DFT results

Compound  Space group  System  Method  Remark  Result
CsO3Br(11-20)  R3m  6.4-Å-thick slab  HSE06  -  surface energy σ 0.13 J m-2
FeLa2LiO6  R-3  neutral antisite iron on the lithium sublattice (FeLi), supercell of 40 atoms  PBEsol  not the ground state  total spin moment per cell 15 μ_B; largest single-site spin moment (m_max) 3.300 μ_B
Sn2BeMgAs4  I-4  strontium on the magnesium site (SrMg), 1/4 substitution  r2SCAN  -  unit cell dimension a 5.867 Å; unit-cell parameter c 11.89 Å; average distance from the dopant site to its 4 nearest neighbors 2.876 Å; ΔV/V (per-atom volumes) 3.070 %
Zn2MgSeTe2  P3m1  neutral hydrogen interstitial (H_i), 24-site supercell, all Δμ = 0 relative to the elemental phases  LAK  doubtful: it includes the strain energy of another functional's geometry  energy of formation 1.86 eV